First-principles data

TiCoNi2Al2 in Cmmm
functional: PET-OMat-S (machine-learned potential)
shear modulus (Hill average): 60.00 GPa
Young's modulus (Hill average): 159.5 GPa
Poisson's ratio (Hill average): 0.329
longitudinal speed of sound in a polycrystal: 6.174 km/s
transverse speed of sound in a polycrystal: 3.116 km/s
elastic Debye temperature: 448.7 K

Au3Ag2Zn2(001) surface in C2/m, t_film = 12.6 Å
functional: r²SCAN+D3(BJ)-ATM+SOC
remark: doubtful: it includes the strain energy of another functional's geometry
surface energy: 1.4 J/m²

LiTl2GaF6 in P-3m1, neutral Li interstitial, 30-site supercell
functional: DFT-r2SCAN
largest shift of a host atom: 0.693 Å

BaGaSnH in P3m1, As incorporated on the Sn sublattice, substitution level 1/9
functional: DFT-r2SCAN
lattice constant a: 4.560 Å
lattice constant c: 5.326 Å
mean distance from the doped site to its 3 nearest neighbours: 2.641 Å
change in volume per atom: -1.083 %